monoclinic BiSrO3 (C2/m) / r2SCAN / bulk modulus B 122 GPa
Y3Pt4 (R-3) / r2SCAN / bulk modulus B 122 GPa
Zr4SnC2Sb (P-6m2) / r2SCAN / bulk modulus B 139 GPa
tetragonal Ga5IrTi (P4/mmm) / r2SCAN / bulk modulus B 123 GPa
monoclinic Y3La2N4 (C2/m) / r2SCAN / bulk modulus B 99 GPa
monoclinic In2NiSr2 (C2/m) / r2SCAN / bulk modulus B 38 GPa
tetragonal ordered BaMg0.5Zn1.5Ga2 (P-4m2) / r2SCAN / bulk modulus B 49 GPa
LiBiHfS4 (Imma) / r2SCAN / bulk modulus B 48 GPa
tetragonal CuPd3La2P4 (P-4m2) / r2SCAN / bulk modulus B 126 GPa
monoclinic PtRh3B2 (Pm) / r2SCAN / bulk modulus B 250 GPa
triclinic URb2Si4O12 (P-1) / r2SCAN / bulk modulus B 34 GPa
monoclinic GeOSe (P2_1/c) / r2SCAN+rVV10 / bulk modulus B 20 GPa
triclinic GaNi5Ti6 (P-1) / r2SCAN / bulk modulus B 156 GPa
Hg2PCl2 (C2/m) / r2SCAN+rVV10 / bulk modulus B 58 GPa
cubic GaRhNiMg (F-43m) / r2SCAN / bulk modulus B 156 GPa
rhombohedral VNb6Tl2Cl18 (R-3) / r2SCAN+U / bulk modulus B 32 GPa
K2PtSe2 (Immm) / r2SCAN+rVV10 / bulk modulus B 36 GPa
rhombohedral SnAg4P10 (R3m) / r2SCAN / bulk modulus B 67 GPa
monoclinic C9H8MnO6 (P2_1) / r2SCAN+rVV10 / bulk modulus B 20 GPa
tetragonal Co3CrTi4 (P4/mmm) / r2SCAN / bulk modulus B 152 GPa
triclinic V3Fe2ZnO11 (P-1) / r2SCAN+U / bulk modulus B 101 GPa
tetragonal ZnCuLa2As2O2 (P-4m2) / r2SCAN / bulk modulus B 77 GPa
CaCd2P2 (P-3m1) / r2SCAN / bulk modulus B 62 GPa
szmikite (MnSO4·H2O) / r2SCAN+U / bulk modulus B 47 GPa
Ca(N2H4)2(BH4)2 (C2/m) / r2SCAN+rVV10 / bulk modulus B 21 GPa
trigonal ZnMgCaF6 (P-31c) / r2SCAN / bulk modulus B 83 GPa
orthorhombic CdTbRbTe3 (Cmcm) / r2SCAN+rVV10 / bulk modulus B 23 GPa
tetragonal Al3Rh2Mn (P4/mmm) / r2SCAN / bulk modulus B 156 GPa
Ba2MgIn2 (C2/m) / r2SCAN / bulk modulus B 26 GPa
tetragonal CuPdNi2 (P4/mmm) / r2SCAN / bulk modulus B 188 GPa
monoclinic MoAmO4 (C2/c) / r2SCAN+U / bulk modulus B 132 GPa
trigonal Pd2YLaAs2 (P-3m1) / r2SCAN / bulk modulus B 105 GPa